{"compound": "4H-SiC", "system": "pair made of Si-site B and C-site O (B_{Si}–O_{C}), 4H polytype, charge 0, spin 1/2, on the hexagonal site of C and the quasi-cubic site of Si, about Cs symmetry, nucleus: C with 4 Si at 1.88 to 1.90 Å, 4.4 Å from the atom with the most spin, mean of 2 alike", "method": "HSE06", "smallest-magnitude principal value of the ¹³C hyperfine tensor [MHz]": 24.1, "¹³C hyperfine tensor eigenvalue with the second-largest absolute value [MHz]": 24.1, "largest-magnitude principal component of the carbon-13 HFC tensor [MHz]": 26.7, "core polarisation term of the ¹³C isotropic HFCC [MHz]": -0.25}